Simulation summary

compound & space group & case & theory & remark & total magnetic moment per atom [Bohr magnetons per atom] \\
\hline
BaTi2AlO6 & Cm & +2% uniaxial strain along [001], other dimensions held & PBEsol & - & 0.1 \\
CoRhF$_{6}$ & R$\bar{3}$, No. 148 & - & PBEsol & - & 0.5 \\
Cr$_{2}$Cu$_{5}$Ni & I4/mmm, No. 139 & in the Cr$_{2}$Co$_{5}$Ni lattice & r2SCAN & - & 1.1 \\
SrBaHfVO6 & F-43m & - & TPSS & - & 0.1 \\
Zr$_{2}$CrMnCo$_{2}$ & Cmcm, No. 63 & - & r2SCAN & doubtful: it relaxed to a cell whose proportions differ from the given one's by over 8% & 1.1 \\
cubic SrVO$_{3}$ & - & +2.25% shear, axes [110] and [001] & rMS-RPBEl & - & 0.2 \\
MnIr$_{2}$Al$_{3}$ & P4/mmm, No. 123 & (110) in-plane biaxial strain of -3.6%, no out-of-plane cell relaxation & optB86b-vdW & - & 0.2 \\
NiRuF$_{6}$ & P312, No. 149 & uniaxial strain ∥ [1$\bar{1}$00]: -2% & HSE06 & - & 0.5 \\